Relaxed structures from a DFT study of these cases:
- an O vacancy with added H near the interface of amorphous SiO2 on amorphous InGaZnO4 (model 2)
- an O vacancy near the interface of amorphous SiO2 on amorphous InGaZnO4 (model 2)

They can include metastable forms and reference structures, such as a clean host or a free molecule. Learned potentials proposed many of the starting structures, and made any amorphous part.

A periodic cell (Ga20In20O149Si35Zn20, charge +1, net moment 1 μB), relaxed in r2SCAN:
244
Lattice="11 0 0 0 11 0 0 0 26.7144" pbc="T T T"
In 10.987 9.046 0.025
In 8.384 5.771 0.052
O 3.55 9.072 0.148
Zn 9.014 1.186 0.243
O 6.978 1.446 0.221
O 7.245 3.941 0.522
Zn 10.764 3.524 0.564
O 6.697 6.9 0.71
O 6.786 9.479 0.887
Zn 5.868 0.144 1
O 9.736 10.564 0.98
Ga 2.543 10.509 1.082
Zn 2.651 7.572 1.201
O 9.738 7.837 1.252
Zn 2.425 2.521 1.718
O 3.927 6.261 1.663
O 4.188 0.105 1.82
O 1.459 9.161 1.803
O 9.582 2.453 1.851
O 1.071 4.045 1.952
O 1.585 0.844 2.129
O 9.06 5.351 2.062
In 8.498 9.248 2.226
Zn 10.688 6.587 2.312
Zn 10.525 0.704 2.45
In 7.859 3.475 2.581
In 5.696 6.696 2.55
O 3.591 3.333 2.949
O 1.457 6.822 2.989
In 2.82 5.221 3.131
O 7.434 7.71 3.392
O 6.561 2.103 3.451
Ga 4.515 10.376 3.507
O 8.911 10.845 3.535
In 10.984 3.51 3.637
O 6.732 5.122 3.625
Ga 1.634 8.577 3.618
Ga 8.449 6.036 3.785
O 3.517 8.844 3.773
O 6.313 10.29 3.78
Zn 1.863 0.713 4.129
Zn 4.776 2.495 4.168
O 0.204 1.614 4.344
O 9.994 6.872 4.323
Ga 7.351 0.743 4.439
O 9.151 4.094 4.379
O 4.441 6.319 4.374
O 3.743 0.71 4.593
O 0.874 9.943 4.617
O 1.472 4.6 4.937
Zn 6.941 8.749 5.047
Zn 10.059 0.053 5.173
Ga 5.726 5.242 5.341
Ga 3.783 7.758 5.442
O 1.844 7.745 5.625
O 8.646 1.349 5.678
O 4.457 3.83 5.721
In 0.276 6.259 5.828
O 6.78 6.795 6.042
O 5.106 9.044 5.987
O 8.32 9.627 6.127
O 6.169 1.052 6.209
Ga 2.651 3.917 6.264
In 9.037 3.249 6.399
O 7.064 4.268 6.361
In 4.393 0.044 6.528
Ga 1.123 9.445 6.474
O 2.495 2.199 6.935
O 0.038 10.96 6.916
O 9.665 5.311 6.966
O 4.201 6.673 6.985
Zn 6.125 2.777 7.241
Ga 7.846 5.834 7.241
O 2.722 9.954 7.236
Zn 7.837 0.416 7.325
Zn 5.771 7.809 7.46
O 10.872 8.306 7.479
Ga 0.828 1.469 7.55
O 10.758 2.949 7.628
O 1.921 5.077 7.636
Ga 9.03 8.845 7.595
O 7.947 2.268 8.174
Ga 3.097 6.322 8.359
O 8.255 7.372 8.364
Zn 0.125 4.608 8.527
O 4.528 0.515 8.621
Zn 3.269 2.161 8.815
O 8.302 10.084 8.838
O 5.184 3.165 8.874
O 7.21 5.221 8.956
O 5.375 8.576 9.122
In 3.557 9.645 9.147
O 1.548 1.149 9.233
Ga 0.439 7.813 9.244
O 2.281 7.779 9.178
O 10.627 6.205 9.53
Ga 5.662 4.678 9.812
O 4.187 5.866 9.805
Ga 8.743 5.965 9.824
Ga 8.54 2.611 9.867
O 9.884 1.414 10.239
Zn 9.604 10.542 10.222
In 5.331 1.365 10.393
In 6.978 8.871 10.387
O 9.176 4.227 10.514
O 10.984 9.098 10.523
Ga 0.613 1.888 10.613
O 3.625 2.509 10.776
O 1.008 3.679 10.913
O 3.347 10.466 11.017
O 7.247 2.03 11.127
O 8.126 7.084 11.162
O 5.947 10.577 11.344
Ga 3.98 6.881 11.376
O 5.978 4.776 11.639
Ga 2.717 3.755 11.686
O 8.525 9.722 11.704
In 1.507 9.993 11.761
Zn 10.515 4.588 11.928
O 5.505 7.818 11.977
O 0.834 0.962 12.183
O 2.821 8.117 12.174
O 3.092 5.51 12.288
In 9.699 8.06 12.36
O 10.874 6.366 12.491
In 7.419 0.313 12.647
Zn 6.931 3.371 12.598
In 4.398 9.652 12.731
In 6.882 6.324 12.8
Zn 1.53 6.957 13.136
O 0.412 8.943 13.397
O 2.637 3.27 13.46
O 6.141 1.945 13.601
O 8.082 4.65 13.569
O 10.383 3.471 13.678
O 2.521 10.371 13.799
O 8.985 0.683 13.87
In 0.938 2.051 13.935
O 8.32 7.451 13.908
O 5.709 10.529 14.135
In 3.504 4.95 14.314
O 5.334 6.119 14.369
Si 9.187 4.056 14.632
Si 1.22 9.799 14.55
Si 5.62 1.013 14.829
O 0.211 0.011 14.999
O 2.198 6.449 15.049
Si 9.557 10.945 15.155
O 4.133 1.412 15.32
O 9.014 9.444 15.323
Si 8.221 8.054 15.411
O 8.36 2.978 15.504
O 4.076 8.143 15.578
Si 5.35 7.14 15.662
O 6.63 8.091 15.733
O 1.641 2.433 15.78
O 9.83 5.053 15.758
O 1.519 8.883 15.832
O 6.621 1.125 16.109
Si 2.578 7.69 16.058
Si 3.161 2.346 16.198
O 3.921 3.898 16.182
O 9.222 0.719 16.525
Si 8.028 1.803 16.554
O 8.86 7.24 16.629
O 5.166 6.133 16.92
Si 9.398 5.81 17.134
Si 4.698 4.68 17.449
O 2.632 7.42 17.633
O 3.176 1.912 17.733
O 5.944 3.81 17.908
O 8.245 5.009 17.93
O 8.022 2.36 18.064
O 10.577 6.106 18.194
O 0.744 0.754 18.413
Si 7.43 3.77 18.564
O 3.655 4.811 18.645
Si 2.004 1.74 18.827
Si 2.608 7.875 19.193
O 1.39 3.165 19.274
O 9.834 9.753 19.252
O 3.015 9.419 19.435
Si 10.847 0.009 19.56
Si 10.877 6.526 19.74
O 1.146 7.516 19.749
O 2.857 1.043 20.016
O 3.658 7.005 20.042
O 7.411 3.817 20.17
Si 3.818 5.413 20.153
O 9.948 1.111 20.36
O 9.705 7.407 20.45
Si 2.547 10.542 20.523
O 0.16 5.142 20.551
Si 9.282 8.966 20.609
O 0.951 10.415 20.599
Si 1.276 3.967 20.678
O 5.29 5.195 20.695
O 2.689 4.685 21.038
O 7.69 9.021 20.967
Si 6.517 4.428 21.38
Si 9.389 0.573 21.793
O 0.991 2.84 21.799
O 9.813 9.96 21.839
O 7.765 0.525 21.872
O 3.167 10.405 21.98
O 7.351 5.489 22.229
Si 7.228 10.003 22.208
O 5.891 3.248 22.28
O 5.637 9.87 22.301
O 10.023 1.504 22.948
Si 4.383 10.595 23.002
Si 0.447 2.249 23.188
O 4.834 1.103 23.341
O 9.623 4.989 23.381
O 8.824 7.408 23.358
Si 8.265 5.884 23.498
Si 5.299 2.613 23.619
O 7.821 9.731 23.703
O 1.368 1.201 24.035
O 3.954 3.363 24.19
O 0.462 3.47 24.235
O 0.946 6.003 24.265
Si 8.864 8.676 24.364
O 3.885 9.929 24.379
Si 10.777 4.896 24.479
O 6.443 2.755 24.774
O 3.212 7.357 24.816
O 10.298 9.201 24.813
O 7.546 5.624 24.893
Si 2.051 6.373 25.386
O 5.584 8.324 25.427
Si 4.005 8.668 25.365
Si 1.196 1.261 25.656
Si 3.457 3.521 25.716
O 8.163 8.182 25.776
O 2.741 4.956 25.914
O 10.229 4.92 26.029
O 10.778 1.829 26.207
O 2.381 2.347 26.252
O 1.516 10.796 26.26
Si 6.354 2.888 26.39
Si 6.737 8.251 26.523
O 1.288 7.153 26.584
O 4.75 3.179 26.682

A periodic cell (Ga20HIn20O149Si35Zn20, charge +3), relaxed in r2SCAN:
245
Lattice="11 0 0 0 11 0 0 0 26.7144" pbc="T T T"
O 3.536 9.1 0.136
O 6.947 1.353 0.171
O 7.268 3.828 0.539
Zn 10.762 3.512 0.637
O 6.648 6.832 0.698
Zn 5.794 0.064 0.942
O 6.734 9.416 0.873
O 9.613 10.537 0.855
Ga 2.506 10.495 1.122
Zn 2.688 7.607 1.151
O 9.738 7.892 1.289
Zn 2.47 2.473 1.732
O 3.864 6.266 1.692
O 4.14 0.1 1.846
O 1.461 9.107 1.819
O 1.113 4.005 2.02
O 9.035 5.375 2.016
O 9.73 2.466 2.055
Zn 10.478 0.607 2.244
O 1.488 0.844 2.241
Zn 10.706 6.56 2.185
In 8.45 9.27 2.222
In 5.656 6.69 2.545
In 7.961 3.509 2.626
O 3.632 3.294 2.962
In 2.81 5.172 3.13
O 1.335 6.738 3.201
O 7.346 7.767 3.351
O 6.646 2.16 3.472
Ga 4.55 10.358 3.534
O 9.023 10.866 3.512
O 6.789 5.155 3.624
Ga 1.616 8.557 3.617
In 0.085 3.254 3.683
Ga 8.43 6.161 3.688
O 6.372 10.345 3.731
O 3.504 8.832 3.785
Zn 1.902 0.694 4.205
Zn 4.848 2.5 4.176
O 9.873 7.098 4.25
Ga 7.412 0.784 4.446
O 9.39 4.207 4.41
O 4.456 6.317 4.383
O 3.806 0.707 4.593
O 0.905 9.939 4.62
O 0.473 1.708 4.96
O 1.621 4.543 4.965
Zn 6.941 8.789 5.04
Zn 10.115 0.081 5.187
Ga 5.796 5.286 5.337
In 0.272 6.128 5.37
Ga 3.78 7.773 5.449
O 8.719 1.43 5.646
O 1.786 7.715 5.705
O 4.582 3.84 5.753
O 5.115 9.092 5.945
O 6.794 6.858 6.038
O 8.299 9.721 6.114
O 6.212 1.116 6.199
Ga 2.776 3.893 6.317
O 7.187 4.346 6.333
In 9.146 3.354 6.399
In 4.427 0.106 6.544
Ga 1.175 9.427 6.458
O 2.617 2.144 6.899
O 9.789 5.566 6.87
O 4.207 6.734 6.985
O 0.039 10.848 6.983
Zn 6.184 2.878 7.215
Ga 7.941 5.938 7.202
O 2.773 9.926 7.215
Zn 7.863 0.554 7.319
Ga 0.848 1.492 7.354
H 10.499 7.346 7.431
Zn 5.784 7.862 7.449
O 10.84 3.026 7.611
O 10.759 8.283 7.635
Ga 8.894 8.997 7.648
O 2.157 4.897 7.817
O 8.02 2.373 8.147
Ga 3.162 6.325 8.386
O 8.218 7.471 8.369
O 4.545 0.535 8.623
Zn 0.383 4.527 8.709
Zn 3.248 2.155 8.806
O 5.27 3.193 8.885
O 7.296 5.253 8.909
O 8.247 10.222 8.873
O 1.517 1.177 9.112
O 5.388 8.631 9.106
In 3.566 9.674 9.145
O 2.287 7.773 9.184
O 10.635 6.186 9.471
Ga 0.488 7.777 9.472
Ga 5.743 4.721 9.793
O 4.302 5.947 9.802
Ga 8.551 2.647 9.874
Ga 8.768 5.956 9.858
O 9.886 1.444 10.227
Zn 9.571 10.59 10.273
In 5.354 1.417 10.374
In 6.948 8.879 10.43
Ga 0.629 1.899 10.519
O 9.18 4.243 10.567
O 10.983 9.15 10.569
O 3.612 2.524 10.728
O 1.01 3.731 10.764
O 3.324 10.485 10.999
O 7.258 2.046 11.116
O 8.15 7.102 11.163
O 5.923 10.614 11.339
Ga 4.033 6.893 11.402
Ga 2.708 3.782 11.628
O 6.032 4.799 11.616
O 8.501 9.729 11.714
In 1.508 10.05 11.798
Zn 10.533 4.602 11.957
O 5.549 7.852 11.98
O 0.849 1.026 12.122
O 3.113 5.517 12.248
O 2.862 8.139 12.173
O 10.94 6.43 12.342
In 9.689 8.087 12.406
Zn 6.945 3.381 12.603
In 7.388 0.33 12.666
In 4.389 9.68 12.732
In 6.899 6.326 12.82
Zn 1.545 7.002 13.145
O 2.574 3.303 13.391
O 0.426 8.95 13.4
O 6.109 1.963 13.576
O 8.083 4.655 13.571
O 10.392 3.514 13.663
O 8.994 0.681 13.837
O 2.505 10.405 13.79
In 0.916 2.058 13.914
O 8.356 7.412 13.923
O 5.692 10.553 14.125
In 3.47 4.944 14.299
O 5.306 6.121 14.334
Si 9.187 4.067 14.639
Si 1.219 9.818 14.566
Si 5.59 1.042 14.821
O 0.2 0.03 14.981
O 2.183 6.47 15.018
Si 9.543 10.943 15.137
O 4.099 1.434 15.297
O 9.019 9.432 15.27
Si 8.226 8.044 15.419
O 8.382 2.954 15.476
Si 5.337 7.135 15.64
O 4.069 8.145 15.56
O 1.619 2.468 15.742
O 6.626 8.078 15.685
O 9.809 5.068 15.762
O 1.525 8.902 15.836
O 6.599 1.15 16.085
Si 2.575 7.694 16.056
Si 3.129 2.359 16.191
O 3.891 3.909 16.162
O 9.187 0.691 16.509
Si 8.016 1.8 16.541
O 8.853 7.252 16.652
O 5.155 6.126 16.893
Si 9.375 5.809 17.153
Si 4.68 4.68 17.436
O 2.619 7.403 17.621
O 3.127 1.917 17.719
O 5.922 3.793 17.874
O 8.207 5.008 17.924
O 8.016 2.36 18.043
O 10.555 6.077 18.212
O 0.702 0.754 18.411
Si 7.402 3.757 18.549
O 3.638 4.807 18.631
Si 1.966 1.734 18.828
Si 2.59 7.86 19.187
O 1.356 3.154 19.293
O 9.801 9.747 19.255
O 2.99 9.406 19.418
Si 10.815 0.002 19.561
O 1.128 7.499 19.741
Si 10.86 6.509 19.755
O 2.833 1.029 20.001
O 3.64 6.994 20.035
Si 3.799 5.402 20.144
O 7.368 3.768 20.153
O 9.92 1.098 20.379
O 9.689 7.394 20.458
Si 2.52 10.528 20.504
O 0.144 5.133 20.582
Si 9.26 8.95 20.608
O 0.924 10.403 20.591
Si 1.258 3.956 20.695
O 5.272 5.181 20.682
O 2.679 4.668 21.037
O 7.668 9 20.969
Si 6.485 4.394 21.36
Si 9.367 0.547 21.807
O 0.985 2.833 21.833
O 7.744 0.5 21.912
O 9.788 9.935 21.85
O 3.135 10.393 21.966
O 7.354 5.441 22.193
Si 7.2 9.973 22.209
O 5.845 3.237 22.285
O 5.609 9.845 22.299
O 10.008 1.472 22.972
Si 4.351 10.572 22.982
Si 0.432 2.218 23.202
O 4.803 1.075 23.35
O 9.588 4.91 23.424
O 8.817 7.339 23.363
Si 8.236 5.822 23.477
Si 5.264 2.585 23.615
O 7.776 9.666 23.711
O 1.331 1.159 24.078
O 3.916 3.32 24.217
O 0.451 3.417 24.285
O 0.897 5.962 24.325
Si 8.829 8.615 24.35
O 3.847 9.895 24.359
Si 10.744 4.835 24.515
O 6.412 2.727 24.776
O 10.258 9.171 24.794
O 7.467 5.565 24.852
O 3.149 7.331 24.877
Si 3.975 8.65 25.35
Si 2.01 6.319 25.435
O 5.545 8.273 25.422
Si 1.143 1.248 25.687
Si 3.433 3.478 25.74
O 8.142 8.105 25.776
O 2.718 4.911 25.96
O 10.191 4.858 26.072
O 10.713 1.809 26.256
O 2.341 2.31 26.308
O 1.436 10.791 26.344
Si 6.33 2.824 26.389
Si 6.706 8.185 26.508
Zn 8.918 1.069 26.687
O 4.729 3.123 26.708
In 8.298 5.672 26.708
O 1.247 7.08 26.663
In 10.944 9.002 26.698

A periodic cell (Ga20HIn20O149Si35Zn20, charge +3), relaxed in r2SCAN:
245
Lattice="11 0 0 0 11 0 0 0 26.7144" pbc="T T T"
In 8.355 5.686 0.021
O 6.962 1.352 0.139
O 3.517 9.093 0.177
O 7.304 3.824 0.542
Zn 10.758 3.533 0.686
O 6.704 6.84 0.692
O 9.624 10.528 0.812
Zn 5.798 0.072 0.912
O 6.724 9.414 0.89
Ga 2.512 10.518 1.139
Zn 2.655 7.592 1.237
O 9.774 7.858 1.295
O 3.945 6.27 1.665
O 4.151 0.146 1.835
Zn 2.443 2.518 1.752
O 1.409 9.214 1.862
O 9.085 5.343 2.037
O 9.791 2.482 2.124
O 1.107 4.048 2.064
Zn 10.482 0.627 2.186
In 8.471 9.243 2.174
O 1.483 0.892 2.297
Zn 10.75 6.547 2.257
In 5.729 6.675 2.529
In 7.978 3.479 2.628
O 3.615 3.33 2.979
O 1.502 6.857 2.968
In 2.831 5.226 3.117
O 7.457 7.721 3.362
O 8.987 10.88 3.428
O 6.63 2.157 3.485
Ga 4.55 10.414 3.521
O 6.819 5.145 3.624
Ga 1.595 8.596 3.65
Ga 8.519 6.083 3.742
In 0.101 3.336 3.767
O 3.478 8.928 3.827
O 6.363 10.332 3.759
Zn 1.878 0.72 4.235
Zn 4.832 2.531 4.175
O 10.056 6.911 4.283
Ga 7.409 0.781 4.432
O 9.285 4.115 4.417
O 4.507 6.373 4.361
O 3.803 0.739 4.617
O 0.82 9.966 4.715
O 1.574 4.68 4.962
Zn 6.984 8.757 5.008
O 0.583 1.819 5.125
Zn 9.975 10.809 5.143
Ga 5.822 5.297 5.305
Ga 3.825 7.799 5.417
O 1.841 7.726 5.609
O 8.761 1.319 5.66
O 4.575 3.911 5.711
In 0.269 6.209 5.801
O 6.812 6.845 6.047
O 5.178 9.084 5.96
O 8.524 9.531 5.959
O 6.255 1.093 6.219
Ga 2.791 4.064 6.268
O 7.135 4.314 6.347
In 9.088 3.304 6.408
In 4.48 0.071 6.53
Ga 1.204 9.353 6.496
O 2.702 2.338 6.901
O 9.673 5.416 6.94
O 0.098 0 7.025
O 4.198 6.752 6.977
Ga 0.931 1.75 7.139
Zn 6.146 2.863 7.228
Ga 7.882 5.884 7.241
O 2.781 9.951 7.188
Zn 7.891 0.54 7.346
Zn 5.8 7.842 7.449
O 10.901 8.385 7.526
O 10.789 3.078 7.648
Ga 9.027 8.837 7.55
O 1.988 5.116 7.683
H 10.789 10.884 7.935
O 7.984 2.367 8.15
Ga 3.131 6.393 8.376
O 8.229 7.439 8.391
O 4.548 0.531 8.608
O 8.424 10.198 8.683
Zn 3.259 2.165 8.794
Zn 0.312 4.555 8.768
O 5.23 3.184 8.889
O 7.233 5.257 8.945
O 1.498 1.236 8.976
O 5.388 8.626 9.094
In 3.564 9.682 9.131
O 2.279 7.835 9.176
Ga 0.436 7.831 9.275
O 10.628 6.229 9.516
Ga 5.69 4.708 9.81
O 4.23 5.922 9.8
Ga 8.762 5.962 9.832
Ga 8.546 2.63 9.868
O 9.876 1.405 10.174
Zn 9.526 10.551 10.262
In 5.332 1.4 10.382
Ga 0.631 1.874 10.437
O 9.191 4.233 10.518
In 6.899 8.794 10.464
O 10.953 9.129 10.515
O 3.589 2.499 10.732
O 0.994 3.714 10.736
O 3.294 10.471 10.988
O 7.249 2.023 11.108
O 8.111 7.054 11.172
O 5.895 10.584 11.325
Ga 3.977 6.874 11.405
Ga 2.679 3.762 11.622
O 5.978 4.764 11.633
O 8.457 9.687 11.669
In 1.466 10.01 11.757
Zn 10.506 4.563 11.953
O 5.506 7.818 11.975
O 0.842 1.01 12.055
O 2.824 8.123 12.185
O 3.069 5.499 12.255
O 10.886 6.365 12.433
In 9.672 8.038 12.37
Zn 6.926 3.352 12.605
In 7.355 0.293 12.653
In 4.342 9.668 12.732
In 6.867 6.289 12.829
Zn 1.511 6.967 13.15
O 2.558 3.275 13.382
O 0.385 8.939 13.369
O 6.084 1.93 13.563
O 8.077 4.629 13.554
O 10.37 3.459 13.652
O 8.961 0.641 13.814
O 2.463 10.403 13.764
In 0.911 2.01 13.877
O 8.312 7.417 13.899
O 5.663 10.525 14.116
In 3.441 4.917 14.303
O 5.28 6.097 14.335
Si 1.183 9.798 14.536
Si 9.177 4.034 14.629
Si 5.568 1.014 14.815
O 0.169 0.012 14.956
O 2.164 6.445 15.027
Si 9.514 10.923 15.125
O 4.081 1.41 15.293
O 8.992 9.415 15.28
Si 8.2 8.025 15.406
O 8.344 2.938 15.463
O 4.046 8.132 15.543
Si 5.31 7.117 15.637
O 1.599 2.428 15.717
O 6.603 8.054 15.69
O 9.806 5.028 15.756
O 1.496 8.88 15.803
Si 2.553 7.683 16.047
O 6.581 1.122 16.076
Si 3.103 2.332 16.185
O 3.863 3.885 16.164
O 9.171 0.685 16.492
Si 7.992 1.784 16.535
O 8.841 7.217 16.621
O 5.117 6.111 16.889
Si 9.367 5.783 17.14
Si 4.656 4.66 17.435
O 2.604 7.421 17.618
O 3.107 1.898 17.714
O 5.906 3.782 17.866
O 8.196 4.987 17.91
O 7.99 2.342 18.039
O 10.535 6.07 18.208
O 0.698 0.742 18.426
Si 7.384 3.745 18.544
O 3.629 4.791 18.641
Si 1.961 1.723 18.838
Si 2.575 7.863 19.188
O 1.355 3.146 19.297
O 9.799 9.743 19.273
O 2.983 9.404 19.439
Si 10.815 10.996 19.582
O 1.11 7.501 19.732
Si 10.846 6.506 19.751
O 2.834 1.025 20.011
O 3.623 6.989 20.029
O 7.354 3.776 20.148
Si 3.794 5.399 20.15
O 9.922 1.098 20.394
O 9.676 7.389 20.462
Si 2.522 10.528 20.528
O 0.14 5.131 20.575
Si 9.253 8.947 20.625
O 0.925 10.405 20.617
Si 1.255 3.954 20.697
O 5.271 5.2 20.692
O 2.675 4.665 21.044
O 7.661 9.005 20.991
Si 6.483 4.403 21.365
Si 9.368 0.549 21.821
O 0.978 2.833 21.834
O 7.745 0.51 21.919
O 9.786 9.935 21.863
O 3.142 10.4 21.99
O 7.362 5.431 22.216
Si 7.201 9.985 22.229
O 5.832 3.243 22.279
O 5.612 9.853 22.339
O 10.013 1.47 22.989
Si 4.352 10.584 23.016
Si 0.436 2.223 23.21
O 4.805 1.09 23.37
O 9.611 4.94 23.437
O 8.807 7.362 23.363
Si 8.249 5.837 23.493
Si 5.264 2.603 23.621
O 7.797 9.698 23.728
O 1.341 1.175 24.093
O 3.923 3.34 24.231
O 0.458 3.426 24.288
O 0.925 5.97 24.331
Si 8.849 8.636 24.354
O 3.851 9.925 24.404
Si 10.768 4.849 24.527
O 6.426 2.757 24.768
O 10.286 9.172 24.796
O 7.503 5.588 24.882
O 3.169 7.354 24.865
Si 2.036 6.347 25.437
O 5.544 8.291 25.443
Si 3.971 8.667 25.386
Si 1.155 1.283 25.702
Si 3.45 3.507 25.758
O 8.159 8.15 25.784
O 2.744 4.943 25.977
O 10.228 4.867 26.086
O 10.715 1.83 26.271
O 2.344 2.353 26.327
Si 6.353 2.839 26.383
O 1.458 10.835 26.364
Si 6.721 8.193 26.505
Zn 8.925 1.03 26.601
O 1.274 7.127 26.648
O 4.755 3.138 26.712
In 10.979 8.989 26.704

A periodic cell (Ga20HIn20O149Si35Zn20, charge +3), relaxed in r2SCAN:
245
Lattice="11 0 0 0 11 0 0 0 26.7144" pbc="T T T"
In 8.353 5.696 0.031
In 10.989 8.978 -0.002
O 6.974 1.358 0.129
O 3.544 9.072 0.167
O 7.295 3.833 0.54
Zn 10.759 3.529 0.672
O 6.694 6.842 0.707
O 9.63 10.518 0.811
Zn 5.816 0.076 0.904
O 6.743 9.419 0.893
Ga 2.534 10.505 1.11
Zn 2.679 7.563 1.214
O 9.771 7.856 1.308
Zn 2.451 2.515 1.745
O 3.939 6.233 1.688
O 4.167 0.138 1.819
O 1.434 9.184 1.812
O 9.069 5.343 2.046
O 9.771 2.485 2.096
O 1.105 4.036 2.064
Zn 10.507 0.637 2.154
O 1.503 0.877 2.243
In 8.48 9.244 2.201
Zn 10.731 6.55 2.28
In 7.956 3.47 2.62
In 5.72 6.661 2.55
O 3.59 3.3 3.026
O 1.486 6.83 2.978
In 2.813 5.2 3.141
O 7.447 7.704 3.381
O 9.025 10.899 3.426
O 6.624 2.123 3.46
Ga 4.57 10.383 3.497
Ga 1.645 8.587 3.599
O 6.793 5.123 3.655
O 3.547 8.854 3.73
O 6.383 10.31 3.746
In 0.065 3.341 3.753
Ga 8.503 6.056 3.756
Zn 1.895 0.738 4.192
Zn 4.844 2.493 4.185
O 10.022 6.916 4.312
Ga 7.446 0.745 4.383
O 9.253 4.128 4.416
O 4.489 6.309 4.386
O 3.807 0.706 4.592
O 0.926 9.97 4.623
O 0.477 1.744 5.025
O 1.541 4.64 5.006
Zn 6.995 8.749 5.033
Zn 10.121 0.069 5.087
Ga 5.782 5.255 5.346
Ga 3.805 7.77 5.38
O 8.699 1.383 5.638
O 1.874 7.739 5.567
O 4.533 3.831 5.787
In 0.286 6.257 5.795
O 5.126 9.078 5.927
O 8.428 9.684 5.947
O 6.791 6.853 6.085
O 6.196 1.11 6.234
Ga 2.711 3.913 6.304
In 9.086 3.29 6.414
O 7.12 4.329 6.389
Ga 1.208 9.409 6.445
In 4.439 0.077 6.525
O 2.537 2.183 6.944
O 9.72 5.358 6.954
O 4.159 6.735 6.978
O 10.939 10.797 6.959
Zn 6.115 2.851 7.237
Ga 7.951 5.901 7.178
O 2.775 9.956 7.22
Zn 7.837 0.521 7.295
Ga 0.764 1.464 7.307
Zn 5.699 7.852 7.402
O 0.007 8.24 7.438
Ga 9.36 9.206 7.414
O 10.757 2.951 7.689
O 2.022 5.007 7.749
O 7.975 2.351 8.165
O 8.547 7.577 8.166
Ga 3.13 6.332 8.391
H 7.725 7.966 8.489
O 4.527 0.533 8.632
Zn 0.304 4.492 8.706
O 8.388 10.189 8.685
Zn 3.118 2.009 8.816
O 7.268 5.529 8.928
O 5.358 3.236 8.965
O 1.404 1.048 9.09
O 5.49 8.656 9.075
In 3.583 9.644 9.133
Ga 0.44 7.781 9.242
O 2.292 7.777 9.218
O 10.637 6.165 9.511
Ga 5.77 4.798 9.801
O 4.287 5.974 9.807
Ga 8.525 2.587 9.881
Ga 8.821 5.901 9.924
Zn 9.534 10.525 10.202
O 9.823 1.389 10.311
In 5.346 1.477 10.351
Ga 0.579 1.834 10.509
O 10.922 9.063 10.5
O 9.126 4.194 10.588
In 6.819 8.905 10.619
O 3.534 2.48 10.669
O 0.954 3.67 10.761
O 3.286 10.394 10.996
O 8.117 7.115 11.128
O 7.235 2.04 11.151
Ga 3.955 6.882 11.425
O 5.847 10.665 11.384
Ga 2.658 3.736 11.606
O 6.046 4.812 11.624
O 8.452 9.745 11.697
In 1.447 9.971 11.733
Zn 10.511 4.534 11.986
O 5.482 7.848 12.02
O 0.852 0.966 12.107
O 3.072 5.467 12.234
O 2.804 8.098 12.244
In 9.675 8.068 12.343
O 10.858 6.359 12.426
Zn 6.946 3.386 12.626
In 7.364 0.362 12.679
In 6.883 6.316 12.843
In 4.306 9.696 12.799
Zn 1.48 6.94 13.168
O 2.574 3.243 13.367
O 0.367 8.953 13.36
O 6.091 1.984 13.612
O 8.101 4.654 13.58
O 10.383 3.455 13.682
O 2.456 10.402 13.786
O 8.969 0.675 13.851
In 0.92 1.993 13.906
O 8.321 7.452 13.883
O 5.67 10.56 14.142
In 3.444 4.892 14.29
O 5.279 6.085 14.326
Si 1.171 9.792 14.538
Si 9.192 4.045 14.655
Si 5.577 1.045 14.846
O 0.171 0.006 14.987
O 2.162 6.412 15.029
Si 9.514 10.939 15.153
O 4.081 1.418 15.316
O 8.977 9.435 15.297
Si 8.193 8.041 15.399
O 8.354 2.957 15.493
O 4.032 8.123 15.518
Si 5.303 7.114 15.622
O 1.609 2.459 15.732
O 6.591 8.058 15.659
O 9.829 5.043 15.772
O 1.472 8.842 15.784
Si 2.545 7.663 16.038
O 6.586 1.144 16.11
Si 3.11 2.347 16.206
O 3.875 3.894 16.17
O 9.177 0.698 16.523
Si 8.002 1.801 16.564
O 8.825 7.224 16.61
O 5.121 6.124 16.885
Si 9.372 5.803 17.147
Si 4.665 4.675 17.44
O 2.609 7.425 17.611
O 3.112 1.912 17.733
O 5.918 3.802 17.873
O 8.208 5.004 17.921
O 8.002 2.36 18.065
O 10.54 6.107 18.208
O 0.702 0.756 18.435
Si 7.394 3.766 18.559
O 3.636 4.804 18.643
Si 1.963 1.736 18.854
Si 2.583 7.877 19.181
O 1.358 3.162 19.304
O 9.801 9.756 19.278
O 2.986 9.42 19.424
Si 10.818 0.006 19.589
O 1.122 7.514 19.734
Si 10.853 6.526 19.755
O 2.833 1.037 20.026
O 3.636 7.006 20.02
O 7.363 3.798 20.161
Si 3.798 5.416 20.151
O 9.928 1.108 20.402
O 9.687 7.404 20.471
Si 2.526 10.532 20.528
O 0.14 5.146 20.572
Si 9.26 8.96 20.633
O 0.93 10.408 20.617
Si 1.256 3.973 20.702
O 5.272 5.212 20.697
O 2.674 4.689 21.045
O 7.67 9.013 21
Si 6.481 4.414 21.375
Si 9.372 0.56 21.83
O 0.977 2.854 21.84
O 7.749 0.515 21.93
O 9.794 9.947 21.87
O 3.153 10.388 21.984
O 7.352 5.441 22.231
Si 7.211 9.988 22.242
O 5.83 3.243 22.273
O 5.623 9.85 22.344
O 10.015 1.483 22.994
Si 4.359 10.58 23.014
Si 0.439 2.236 23.214
O 4.806 1.089 23.363
O 9.608 4.941 23.439
O 8.807 7.362 23.37
Si 8.247 5.839 23.504
Si 5.266 2.602 23.615
O 7.808 9.701 23.74
O 1.35 1.184 24.081
O 3.924 3.338 24.223
O 0.457 3.431 24.298
O 0.929 5.97 24.316
Si 8.854 8.632 24.367
O 3.861 9.919 24.4
Si 10.768 4.857 24.528
O 6.428 2.759 24.761
O 3.189 7.343 24.849
O 10.294 9.162 24.804
O 7.504 5.585 24.892
Si 2.046 6.345 25.419
O 5.566 8.29 25.435
Si 3.991 8.655 25.375
Si 1.167 1.275 25.693
Si 3.454 3.504 25.75
O 8.168 8.136 25.795
O 2.749 4.941 25.965
O 10.229 4.878 26.088
O 10.729 1.817 26.269
O 2.351 2.35 26.318
O 1.48 10.822 26.334
Si 6.356 2.842 26.376
Si 6.728 8.194 26.517
Zn 8.933 1.022 26.602
O 1.288 7.121 26.631
O 4.757 3.135 26.706
